Calculated properties

crystal  case  method  remark  result
unsupported 6-cation-layer HfO₂ (001) slab cleaved from the monoclinic P21/c phase  2×1 cell, bare, doped with 2 La for Hf and 1 O vacancy per 53 Å² cell, dopants in the outermost cation layer  r2SCAN on r2SCAN+rVV10 geometries  the same calculation in r2SCAN+rVV10 missed its lab check; includes a lasting rearrangement of the host; the doped film is only metastable with the dopants in the middle  seg. energy w.r.t. mid-film (negative means favorable) -1.926 eV per La
clean TiN(100) surface  reaction MoOCl4 → MoOCl3* + Cl* at a full inhibitor layer of aniline (bound by aniline → C6H6N* + ½ H2; 4.5 per nm²), less one molecule per cell,, simulation cell cross-section 1.78 nm²  r2SCAN+rVV10  not checked against measurements  transition-state energy referenced to the reactants at infinite separation -3.66 eV; activation energy from the adsorbed state 0.56 eV; inhibitor-induced shift in transition-state energy (inhibited minus uninhibited surface, each at its best site) 1.80 eV; adsorbed-product state energy with respect to the isolated reactants -3.73 eV